Simulation summary

formula	symmetry	system	functional	result	experiment
C3Hf4TeZn	P2_1/m, monoclinic	-	DFT (r2SCAN)	average surface energy of the equilibrium crystal shape 0.95 J m-2; Wulff area ratio A_{hkl}/A_total for the dominant form 62 %; ECS flatness 3.18; elongation of the equilibrium morphology 1.04; formation energy at a particle size of 5 nm -0.728 eV atom⁻¹	-
CaGe2O5	P-1, triclinic	-	DFT (r2SCAN)	average surface energy of the equilibrium crystal shape 0.89 J m-2; Wulff area ratio A_{hkl}/A_total for the dominant form 43 %; ECS flatness 1.85; elongation of the equilibrium morphology 1.14; Wulff shape sphericity Ψ 0.85; formation energy at a particle size of 5 nm -2.131 eV atom⁻¹	-
C14GeSnTa15	P3m1, trigonal	-	DFT (r2SCAN)	average surface energy of the equilibrium crystal shape 0.50 J m-2; Wulff area ratio A_{hkl}/A_total for the dominant form 87 %; ECS flatness 12.62; elongation of the equilibrium morphology 1; Wulff shape sphericity Ψ 0.38	-
GeTe4Ti	Cmc2_1, orthorhombic	-	r2SCAN+D4	average surface energy of the equilibrium crystal shape 0.27 J m-2	-
As10MgSi8	C2/m, monoclinic	-	r2SCAN+rVV10	average surface energy of the equilibrium crystal shape 0.41 J m-2; Wulff area ratio A_{hkl}/A_total for the dominant form 36 %; ECS flatness 1.8; elongation of the equilibrium morphology 2.45; Wulff shape sphericity Ψ 0.73; formation energy at a particle size of 5 nm 0.039 eV atom⁻¹	-
In3Nb2O4	P-3m1, trigonal	-	r2SCAN+rVV10	average surface energy of the equilibrium crystal shape 0.88 J m-2; Wulff area ratio A_{hkl}/A_total for the dominant form 48 %; ECS flatness 2.24; elongation of the equilibrium morphology 1; Wulff shape sphericity Ψ 0.83; formation energy at a particle size of 5 nm -1.726 eV atom⁻¹	-
Li2MnN	P6/mmm, hexagonal	-	DFT (r2SCAN)	average surface energy of the equilibrium crystal shape 0.73 J m-2; ECS flatness 1; formation energy at a particle size of 5 nm -0.427 eV atom⁻¹	-
CsO6Ti2Y	P4/mmm, tetragonal	-	r2SCAN+rVV10	average surface energy of the equilibrium crystal shape 0.69 J m-2; Wulff area ratio A_{hkl}/A_total for the dominant form 53 %; ECS flatness 2.1; elongation of the equilibrium morphology 1; Wulff shape sphericity Ψ 0.84; formation energy at a particle size of 5 nm -3.269 eV atom⁻¹	-
Hf3MnSe7	P-3, trigonal	-	r2SCAN+U	average surface energy of the equilibrium crystal shape 0.32 J m-2; Wulff area ratio A_{hkl}/A_total for the dominant form 51 %; ECS flatness 2.95; elongation of the equilibrium morphology 1; Wulff shape sphericity Ψ 0.76; formation energy at a particle size of 5 nm -1.341 eV atom⁻¹	-
hcp nickel	-	-	DFT (r2SCAN)	average surface energy of the equilibrium crystal shape 2.20 J m-2; Wulff area ratio A_{hkl}/A_total for the dominant form 42 %; ECS flatness 1.01; elongation of the equilibrium morphology 1; Wulff shape sphericity Ψ 0.95; formation energy at a particle size of 5 nm 0.230 eV atom⁻¹	Ni (phase not stated): mean surface energy = 1.81 J/m² (at melting point)
cubic dizirconium carbide	Fd-3m, cubic	-	DFT (r2SCAN)	average surface energy of the equilibrium crystal shape 1.99 J m-2; ECS flatness 1; elongation of the equilibrium morphology 1; Wulff shape sphericity Ψ 0.91; formation energy at a particle size of 5 nm -0.454 eV atom⁻¹	-
aluminum oxyhydroxide	Pnma, orthorhombic	-	DFT (r2SCAN)	average surface energy of the equilibrium crystal shape 0.79 J m-2; Wulff area ratio A_{hkl}/A_total for the dominant form 73 %; ECS flatness 1.03; elongation of the equilibrium morphology 2.42; Wulff shape sphericity Ψ 0.80; formation energy at a particle size of 5 nm -2.405 eV atom⁻¹	AlO(OH) (boehmite, Cmcm): mean surface energy = 0.5 J/m²
CsFO5Ta2	I-4m2, tetragonal	-	DFT (r2SCAN)	average surface energy of the equilibrium crystal shape 0.90 J m-2; ECS flatness 1; elongation of the equilibrium morphology 1.07; Wulff shape sphericity Ψ 0.94; formation energy at a particle size of 5 nm -3.014 eV atom⁻¹	-
Ir	Fm-3m	-	DFT (r2SCAN)	average surface energy of the equilibrium crystal shape 2.48 J m-2; ECS flatness 1; elongation of the equilibrium morphology 1; Wulff shape sphericity Ψ 0.91; formation energy at a particle size of 5 nm 0.372 eV atom⁻¹	-
PdSr4	Cmmm, orthorhombic	-	r2SCAN+rVV10	average surface energy of the equilibrium crystal shape 0.46 J m-2; Wulff area ratio A_{hkl}/A_total for the dominant form 42 %; ECS flatness 1.33; elongation of the equilibrium morphology 1.21; Wulff shape sphericity Ψ 0.91; formation energy at a particle size of 5 nm -0.096 eV atom⁻¹	-
KThMg2P2N	P4/nmm	-	r2SCAN+rVV10	average surface energy of the equilibrium crystal shape 0.49 J m-2; Wulff area ratio A_{hkl}/A_total for the dominant form 58 %; ECS flatness 4.37; elongation of the equilibrium morphology 1; Wulff shape sphericity Ψ 0.66; formation energy at a particle size of 5 nm -1.071 eV atom⁻¹	-
Ba6CsO18Ru4Ti	P-3m1, trigonal	face: (0 0 1)	r2SCAN+rVV10	average surface energy of the equilibrium crystal shape 0.64 J m-2; Wulff area ratio A_{hkl}/A_total for the dominant form 55 %; ECS flatness 2.53; elongation of the equilibrium morphology 1; Wulff shape sphericity Ψ 0.78; formation energy at a particle size of 5 nm -2.245 eV atom⁻¹	-
C14NaO10Ta3Ti17	P-3m1, trigonal	-	DFT (r2SCAN)	average surface energy of the equilibrium crystal shape 0.53 J m-2; Wulff area ratio A_{hkl}/A_total for the dominant form 73 %; ECS flatness 6.04; elongation of the equilibrium morphology 1; Wulff shape sphericity Ψ 0.55; formation energy at a particle size of 5 nm -1.652 eV atom⁻¹	-
BiAsO3	Pna21	-	DFT (r2SCAN)	average surface energy of the equilibrium crystal shape 0.35 J m-2; Wulff area ratio A_{hkl}/A_total for the dominant form 41 %; Wulff shape sphericity Ψ 0.85; formation energy at a particle size of 5 nm -1.251 eV atom⁻¹	-
N5Y3	P4/mmm, tetragonal	-	DFT (r2SCAN)	average surface energy of the equilibrium crystal shape 0.35 J m-2; Wulff area ratio A_{hkl}/A_total for the dominant form 73 %; ECS flatness 5.53; elongation of the equilibrium morphology 1; Wulff shape sphericity Ψ 0.57; formation energy at a particle size of 5 nm -1.243 eV atom⁻¹	-
AlCs2F6In	Fm-3m, cubic	-	DFT (r2SCAN)	average surface energy of the equilibrium crystal shape 0.17 J m-2; ECS flatness 1; elongation of the equilibrium morphology 1; formation energy at a particle size of 5 nm -3.131 eV atom⁻¹	-
Ba3Ga2N4	Pnna, orthorhombic	-	DFT (r2SCAN)	average surface energy of the equilibrium crystal shape 0.70 J m-2; Wulff area ratio A_{hkl}/A_total for the dominant form 49 %; ECS flatness 1.07; elongation of the equilibrium morphology 1.25; Wulff shape sphericity Ψ 0.92; formation energy at a particle size of 5 nm -0.614 eV atom⁻¹	-
GaRbSe3	P2_1/c, monoclinic	-	r2SCAN+rVV10	average surface energy of the equilibrium crystal shape 0.24 J m-2; Wulff area ratio A_{hkl}/A_total for the dominant form 44 %; ECS flatness 1.11; elongation of the equilibrium morphology 2.47; Wulff shape sphericity Ψ 0.82; formation energy at a particle size of 5 nm -0.822 eV atom⁻¹	-
HfMo6S14I4Br2Cl6	C2/m	-	r2SCAN+rVV10	average surface energy of the equilibrium crystal shape 0.24 J m-2; Wulff area ratio A_{hkl}/A_total for the dominant form 44 %; ECS flatness 1.65; elongation of the equilibrium morphology 1.03; Wulff shape sphericity Ψ 0.83; formation energy at a particle size of 5 nm -0.852 eV atom⁻¹	-